Computed values

* Hf<sub>2</sub>TaMoSi<sub>4</sub> (space group No. 25): PBEsol DOS within ~0.2 eV of E<sub>F</sub> 0.433 states/eV per atom
* NbNiGe<sub>2</sub>Si<sub>2</sub> (space group No. 5), at 5 GPa: PBEsol unit-cell parameter a 4.622 Å, length of lattice vector b 8.147 Å, length of lattice vector c 4.968 Å, calculated density 6.961 g/cc, average distance from each atom to its closest neighbor 2.588 Å
* Ti<sub>2</sub>WMoAl<sub>12</sub> (space group No. 123): PET-OMat-S (machine-learned potential) elastic stiffness c44 91.07 GPa, ν<sub>H</sub> 0.229, longitudinal acoustic velocity (polycrystalline average) 6.912 km/s, transverse elastic wave velocity in the polycrystal 4.099 km/s, θ<sub>D</sub> from the mean sound velocity 543.0 K
* ordered W<sub>0.5</sub>Mo<sub>0.5</sub>O<sub>3</sub> (space group No. 63), -4.5% biaxial strain in the (001) plane, other dimensions held: PBEsol (remark: doubtful) minimum first-shell distance around Mo 1.704 Å